{"compound": "GaN(0001) surface with 3/4 of the topmost Ga atoms terminated by NH₂ and the remaining 1/4 by NH₃", "system": "surface N atom (bonded to 3 H and Ga; donating 2 H bonds to N, donating an H bond to O; 0.1 Å below the adsorbate-free surface's top heavy atom) beside reacted acetic acid (split into C2H3O2 (with no bond to the surface) and H (on N)), coverage 0.95 per nm²", "method": "r2SCAN on r2SCAN+rVV10 geometries", "remark": "the slab has an unscreened polarization field; other products may be lower", "Q_Bader of N (ground state) [e]": -1.40, "Bader charge of N with the core hole (hole charge included) [e]": -1.35}
{"compound": "ordered Hf₀.₅Zr₀.₅O₂", "space_group": "Pc, monoclinic", "system": "C_{O}–Hᵢ, on the O site with 2 Hf + 2 Zr neighbours at a mean 2.19 Å, net spin 1 μB at charge 0 and 0 μB at charge -1, in a metastable form at charge 0", "method": "r2SCAN", "remark": "one charge is never the lowest (negative U); the host also self-traps holes; such values missed their lab check", "emission linewidth at 0 K for hole capture by the -1 charge state [eV]": 0.47}
{"compound": "Mo(110), with half a layer of O in threefold hollows (2×1)", "system": "one impact of a neutral 50 eV Ar atom, incident at 55° from the normal, on a line that passes 1.28 Å from O 1.1 Å above the top and 1.56 Å from Mo at the top, slab at 0 K", "method": "r2SCAN molecular dynamics", "remark": "one trajectory, not a mean", "Ar projectile depth at deepest penetration (from the topmost host atom, positive downward) [angstrom]": -1.69, "projectile–Mo distance of closest approach [angstrom]": 2.00, "projectile–O distance of closest approach [angstrom]": 1.63, "energy of the most energetic Mo recoil in the target [eV]": 2.33, "energy of the most energetic O recoil in the target [eV]": 4.82}
{"compound": "reaction SiHCl₃* → SiHCl₂* + Cl* on Si-terminated CoSi₂(111) precovered with 9.0 Cl per nm²", "system": "1.12 nm² cell", "method": "r2SCAN+rVV10//rev-vdW-DF2", "remark": "the same calculation in rev-vdW-DF2 missed its lab check on clean surfaces' barriers; the barrier may be too high, as the path starts above the reactants' lowest state; the saddle has no imaginary mode on a rigid slab; may include a further rebuilding of the surface; the saddle is mainly another motion than the bond's breaking", "transition-state energy referenced to the vapor-phase reactant [eV]": 3.15, "transition-state destabilisation relative to the clean surface, both energies referenced to the gas (positive = less stable) [eV]": 2.56}
{"compound": "one N atom on free-standing graphene with a four-atom hole (one C and its three neighbours)", "system": "where it lands", "method": "r2SCAN+rVV10", "remark": "bonds of the sheet break open", "distance d from the membrane midplane [angstrom]": 0.00, "Bader charge q on the N atom [e]": -1.31, "atomic magnetic moment of N, integrated over the PAW sphere [μB]": 0.00, "minimum N(guest)–C(sheet) distance [angstrom]": 1.33, "largest shift in position of a sheet atom [angstrom]": 0.29, "magnetic moment from the integrated net spin density [μB]": 0.00}
{"compound": "MgO", "space_group": "Fm-3m", "system": "C on O's site, net spin 2 μB at charge 0 and 1 μB at charge -1", "method": "HISS", "remark": "the carrier changes its orbital on the way; such barriers missed their lab check, and real ones can be far lower", "Eb (Marcus), electron capture, q = 0 [eV]": 0.82, "Marcus barrier for hole capture in charge state -1 [eV]": 1.99}
{"compound": "O₂ molecule at an interstitial site in amorphous InGaZnO with an In:Ga:Zn ratio of 4:1:1", "method": "HISS", "remark": "a learned potential made the glass; not checked against measurements; it may sooner change its charge at most sites; a lower hop is often missed; one hop doesn't show how mobile it is; the sites that gave a value needn't be typical", "σ(min. single-hop Ea) over void-adjacent sites (O₂ migration, q = 0) [eV]": 0.81}
{"compound": "low-cristobalite SiO₂(101) (single-silanol coverage: 4.9 nm⁻²)", "system": "band of the antisymmetric Si-O stretch of O bonded to two Si (one mode per cell) at the reacting site before the step O-SiMe3* + SiCl4 → O-SiCl3* + SiMe3Cl (earlier: SiMe3(NMe2) binds at O-H and loses NMe2 as HNMe2), 1.6 nm² cell", "method": "HSE06-D3(BJ)", "remark": "not checked against measurements", "surface-normal component of the infrared intensity per cell [km/mol]": 370}
{"compound": "a Si dangling bond (backed by two Si and one O) near the interface of Al2O3 on Si(001)", "system": "0.6 Å into the Si from interface 1, the upper (001) face of Si against Al2O3, total charge 0, reaction: Si-H + NH3 → Si-NH2 + H2", "method": "HSE06", "remark": "one path at one site in one model; the bonds that change differ from those named; the products have a lower arrangement; not checked against measurements", "reverse energy barrier [eV]": 0.47, "energy difference between final and initial states, E_f − Ei [eV]": 0.59}
{"compound": "intermediate of the gas-phase ligand exchange Nb((CH3)3CN)(N(CH3)2)3 + Al(CH3)2Cl → Nb((CH3)3CN)(N(CH3)2)2Cl + Al(N(CH3)2)(CH3)2", "system": "singlet, with both the old and the new bonds", "method": "ωB97X-D3(BJ)", "aluminum–nitrogen distance for the bond that the reaction forms [angstrom]": 1.93, "aluminum-nitrogen bond order from Mayer analysis for the bond that the reaction forms": 0.58}
{"compound": "4H-silicon carbide", "system": "Mg_{Si}–P_{C}, 4H polytype, charge 0, spin 1/2, on the quasi-cubic site of C and the quasi-cubic site of Si, about Cs symmetry, nucleus: Si with 4 C at 1.85 to 1.89 Å, 1.85 Å from the atom with the most spin, mean of 2 alike", "method": "HSE06", "remark": "the isotropic part lacks core polarization", "²⁹Si isotropic hyperfine coupling constant [MHz]": 29.6, "silicon-29 dipolar hyperfine coupling constant (A∥ − A_iso)/2 [MHz]": -0.36}
{"compound": "amorphous indium-zinc oxide (1:2 In:Zn)", "system": "Zn atom (bonded to 4 O; 2.74 Å from the defect) at an O vacancy holding one H (charge -1; as H on metal; the missing O was bonded to 2 In and 2 Zn; nearest metals Zn at 1.9 Å, In at 2.1 Å, In at 2.3 Å, Zn at 2.7 Å and Zn at 3.2 Å)", "method": "LAK on r2SCAN geometries", "remark": "such values missed their lab check; a learned potential made the glass; it may ionize in a larger cell; metals trap two of the electrons, and in HSE06 such forms are almost never as stable as charge +1", "⁶⁷Zn quadrupolar coupling constant C_Q [MHz]": 23.6}